Computed values

Calculations on Pd3Cu (P63/mmc) with SOGGA yield an elastic constant C33 of 318.6 GPa, an elastic constant C44 of 40.27 GPa, a Poisson's ratio (Hill average) of 0.373, a longitudinal speed of sound in a polycrystal of 4.887 km/s, a transverse speed of sound in a polycrystal of 2.201 km/s and an elastic Debye temperature of 309.1 K.
With PBEsol, we obtain for lithium indium oxide (LiInO2) (R-3m) an elastic constant C33 of 144.8 GPa, an elastic constant C44 of 33.57 GPa, a Poisson's ratio (Hill average) of 0.295, a longitudinal speed of sound in a polycrystal of 5.326 km/s, a transverse speed of sound in a polycrystal of 2.870 km/s and an elastic Debye temperature of 431.4 K.
Calculations on Nb4InC2Se (P-6m2) with PBEsol yield an elastic constant C33 of 298.2 GPa, an elastic constant C44 of 119.8 GPa, a Poisson's ratio (Hill average) of 0.259, a longitudinal speed of sound in a polycrystal of 6.261 km/s, a transverse speed of sound in a polycrystal of 3.570 km/s and an elastic Debye temperature of 480.2 K.
With PBEsol, we obtain for As1 Be4 Cs1 P2 (P4/mmm) an elastic constant C33 of 85.03 GPa, an elastic constant C44 of 37.25 GPa, a Poisson's ratio (Hill average) of 0.197, a longitudinal speed of sound in a polycrystal of 5.416 km/s, a transverse speed of sound in a polycrystal of 3.327 km/s and an elastic Debye temperature of 423.4 K.
With PBEsol, we obtain for the La-Au compound LaAu5 (P6/mmm) an elastic constant C33 of 195.7 GPa, an elastic constant C44 of 22.12 GPa, a Drude plasma energy (mean over directions) of 4.935 eV, a Drude plasma energy (in the basal plane) of 3.672 eV, a Drude plasma energy (along c) of 6.788 eV and a resistivity times mean free path, ρλ (mean over directions) of 15.63 10⁻¹⁶ Ω m².
With PBEsol, we obtain for the strontium rhodium gold nitride Sr2RhAuN (P4/mmm) an elastic constant C33 of 311.5 GPa, an elastic constant C44 of 25.83 GPa, a Drude plasma energy (mean over directions) of 4.810 eV, a Drude plasma energy (in the basal plane) of 3.198 eV, a Drude plasma energy (along c) of 6.996 eV and a resistivity times mean free path, ρλ (mean over directions) of 15.08 10⁻¹⁶ Ω m².
Calculations on Ti4C2GeZn (P-6m2) with PBEsol yield an elastic constant C33 of 267.5 GPa, an elastic constant C44 of 81.80 GPa, a Poisson's ratio (Hill average) of 0.233, a longitudinal speed of sound in a polycrystal of 7.065 km/s, a transverse speed of sound in a polycrystal of 4.170 km/s and an elastic Debye temperature of 581.9 K.
With HSE06, we obtain for the Sr-Mg-Ag compound SrMgAg5 (I-4m2) an elastic constant C33 of 103.6 GPa, an elastic constant C44 of 17.79 GPa, a Poisson's ratio (Hill average) of 0.347, a longitudinal speed of sound in a polycrystal of 3.368 km/s, a transverse speed of sound in a polycrystal of 1.632 km/s and an elastic Debye temperature of 196.9 K.
Calculations on the cadmium zinc sulfide CdZn2S3 (I-4m2) with PBEsol yield an elastic constant C33 of 97.67 GPa, an elastic constant C44 of 37.27 GPa, a Poisson's ratio (Hill average) of 0.334, a longitudinal speed of sound in a polycrystal of 4.918 km/s, a transverse speed of sound in a polycrystal of 2.453 km/s and an elastic Debye temperature of 297.2 K.
With HSE06, we obtain for the beryllium lithium chloride BeLi2Cl4 (I-42m) an elastic constant C33 of 28.31 GPa, an elastic constant C44 of 12.45 GPa, a Poisson's ratio (Hill average) of 0.304, a longitudinal speed of sound in a polycrystal of 4.076 km/s, a transverse speed of sound in a polycrystal of 2.161 km/s and an elastic Debye temperature of 256.5 K.
With PBEsol, we obtain for Zr2In (P63/mmc) an elastic constant C33 of 210.8 GPa, an elastic constant C44 of 47.24 GPa, a Drude plasma energy (mean over directions) of 3.850 eV, a Drude plasma energy (in the basal plane) of 2.930 eV, a Drude plasma energy (along c) of 5.224 eV and a resistivity times mean free path, ρλ (mean over directions) of 11.57 10⁻¹⁶ Ω m².
Calculations on the zirconium aluminum germanide Zr4AlGe (I422) with HSE06 yield an elastic constant C33 of 236.2 GPa, an elastic constant C44 of 97.56 GPa, a Poisson's ratio (Hill average) of 0.224, a longitudinal speed of sound in a polycrystal of 5.919 km/s, a transverse speed of sound in a polycrystal of 3.529 km/s and an elastic Debye temperature of 425.8 K.
Calculations on S3 Se1 Te2 Ti3 (P31m) with rVV10 yield an elastic constant C33 of 41.67 GPa, an elastic constant C44 of 10.48 GPa and a Poisson's ratio (Hill average) of 0.254.
With PBEsol, we obtain for WC-type zirconium monotelluride an elastic constant C33 of 206.0 GPa, an elastic constant C44 of 114.5 GPa, a Poisson's ratio (Hill average) of 0.251, a longitudinal speed of sound in a polycrystal of 4.930 km/s, a transverse speed of sound in a polycrystal of 2.842 km/s and an elastic Debye temperature of 328.8 K.
Calculations on the gold bismuth sulfide Au3BiS4 (I-42m) with HSE06 yield an elastic constant C33 of 76.97 GPa, an elastic constant C44 of 17.68 GPa, a Poisson's ratio (Hill average) of 0.419, a longitudinal speed of sound in a polycrystal of 3.292 km/s, a transverse speed of sound in a polycrystal of 1.232 km/s and an elastic Debye temperature of 143.8 K.
Calculations on the Pd-Al compound Pd3Al (P4/mbm) with PBEsol yield an elastic constant C33 of 249.4 GPa, an elastic constant C44 of 83.28 GPa, a Poisson's ratio (Hill average) of 0.343, a longitudinal speed of sound in a polycrystal of 5.202 km/s, a transverse speed of sound in a polycrystal of 2.541 km/s and an elastic Debye temperature of 350.0 K.
With PBEsol, we obtain for the Hf-Nb-Al compound Hf3NbAl2 (P-3m1) an elastic constant C33 of 216.7 GPa, an elastic constant C44 of 55.80 GPa, a Drude plasma energy (mean over directions) of 3.179 eV, a Drude plasma energy (in the basal plane) of 2.918 eV, a Drude plasma energy (along c) of 3.643 eV and a resistivity times mean free path, ρλ (mean over directions) of 14.33 10⁻¹⁶ Ω m².
With PBEsol, we obtain for the strontium mercury oxide Sr2HgO3 (I4/mmm) an elastic constant C33 of 180.0 GPa, an elastic constant C44 of 43.59 GPa, a Poisson's ratio (Hill average) of 0.291, a longitudinal speed of sound in a polycrystal of 4.683 km/s, a transverse speed of sound in a polycrystal of 2.541 km/s and an elastic Debye temperature of 334.8 K.
With r2SCAN, we obtain for the indium gallium aluminum arsenide InGa2AlAs4 (I-4) an elastic constant C33 of 106.7 GPa, an elastic constant C44 of 53.27 GPa, a Poisson's ratio (Hill average) of 0.251, a Vickers hardness (empirical estimate) of 6.273 GPa, a longitudinal speed of sound in a polycrystal of 4.999 km/s and a transverse speed of sound in a polycrystal of 2.881 km/s.
With PBEsol, we obtain for the La-Ir-Zn compound LaIr3Zn2 (P6/mmm) an elastic constant C33 of 321.9 GPa, an elastic constant C44 of 75.42 GPa, a Drude plasma energy (mean over directions) of 4.426 eV, a Drude plasma energy (in the basal plane) of 3.466 eV, a Drude plasma energy (along c) of 5.893 eV and a resistivity times mean free path, ρλ (mean over directions) of 11.43 10⁻¹⁶ Ω m².
Calculations on the barium platinum gold antimonide Ba3PtAu2Sb3 (R32) with HSE06 yield an elastic constant C33 of 76.51 GPa, an elastic constant C44 of 21.71 GPa, a Poisson's ratio (Hill average) of 0.290, a longitudinal speed of sound in a polycrystal of 3.285 km/s, a transverse speed of sound in a polycrystal of 1.787 km/s and an elastic Debye temperature of 189.2 K.
With PBEsol, we obtain for Al1 C1 N1 Zr1 (R3m) an elastic constant C33 of 448.5 GPa, an elastic constant C44 of 75.32 GPa, a Poisson's ratio (Hill average) of 0.302, a longitudinal speed of sound in a polycrystal of 8.083 km/s, a transverse speed of sound in a polycrystal of 4.303 km/s and an elastic Debye temperature of 646.9 K.
With PBEsol, we obtain for the barium cobalt zinc nitride Ba2CoZnN (P4/mmm) an elastic constant C33 of 242.9 GPa, an elastic constant C44 of 22.97 GPa, a Poisson's ratio (Hill average) of 0.285, a longitudinal speed of sound in a polycrystal of 4.085 km/s, a transverse speed of sound in a polycrystal of 2.239 km/s and an elastic Debye temperature of 262.5 K.
With PBEsol, we obtain for the Zr-Cu-Al compound ZrCuAl5 (P4/mmm) an elastic constant C33 of 124.2 GPa, an elastic constant C44 of 54.66 GPa, a Poisson's ratio (Hill average) of 0.294, a longitudinal speed of sound in a polycrystal of 6.385 km/s, a transverse speed of sound in a polycrystal of 3.450 km/s and an elastic Debye temperature of 450.8 K.
With B3LYP, we obtain for CdTiTeO6 (P312) an elastic constant C33 of 130.3 GPa, an elastic constant C44 of 30.36 GPa, a Poisson's ratio (Hill average) of 0.324, a longitudinal speed of sound in a polycrystal of 5.702 km/s, a transverse speed of sound in a polycrystal of 2.906 km/s and an elastic Debye temperature of 415.5 K.
Calculations on C1 N2 Nb2 V1 (I4/mmm) with PBEsol yield an elastic constant C33 of 391.1 GPa, an elastic constant C44 of 113.1 GPa, a Poisson's ratio (Hill average) of 0.258, a longitudinal speed of sound in a polycrystal of 7.943 km/s, a transverse speed of sound in a polycrystal of 4.537 km/s and an elastic Debye temperature of 693.7 K.
With B3LYP, we obtain for B2 Ge1 O6 Zn1 (R-3) an elastic constant C33 of 227.1 GPa, an elastic constant C44 of 47.68 GPa, a Poisson's ratio (Hill average) of 0.294, a longitudinal speed of sound in a polycrystal of 7.658 km/s, a transverse speed of sound in a polycrystal of 4.139 km/s and an elastic Debye temperature of 661.2 K.
With HSE06+D3(BJ), we obtain for Hf2 Se2 Te4 Zr1 (P3m1) an elastic constant C33 of 62.57 GPa, an elastic constant C44 of 23.28 GPa and a Poisson's ratio (Hill average) of 0.184.
With PBEsol, we obtain for Ag3 Sb1 Te3 (R3c) an elastic constant C33 of 56.71 GPa, an elastic constant C44 of 14.20 GPa, a Poisson's ratio (Hill average) of 0.354, a longitudinal speed of sound in a polycrystal of 2.853 km/s, a transverse speed of sound in a polycrystal of 1.355 km/s and an elastic Debye temperature of 150.9 K.
Calculations on the zinc mercury oxide Zn4HgO5 (I4/m) with PBEsol yield an elastic constant C33 of 236.3 GPa, an elastic constant C44 of 62.63 GPa, a Poisson's ratio (Hill average) of 0.365, a longitudinal speed of sound in a polycrystal of 5.235 km/s, a transverse speed of sound in a polycrystal of 2.413 km/s and an elastic Debye temperature of 367.8 K.
Calculations on the sodium zinc aluminum sulfide NaZn2AlS4 (I-42m) with PBEsol yield an elastic constant C33 of 70.15 GPa, an elastic constant C44 of 29.56 GPa, a Poisson's ratio (Hill average) of 0.351, a longitudinal speed of sound in a polycrystal of 5.401 km/s, a transverse speed of sound in a polycrystal of 2.588 km/s and an elastic Debye temperature of 315.0 K.
With HSE06, we obtain for K2SrIn (P4/mmm) an elastic constant C33 of 11.54 GPa, an elastic constant C44 of 3.88 GPa, a Poisson's ratio (Hill average) of 0.311, a longitudinal speed of sound in a polycrystal of 2.338 km/s, a transverse speed of sound in a polycrystal of 1.225 km/s and an elastic Debye temperature of 109.8 K.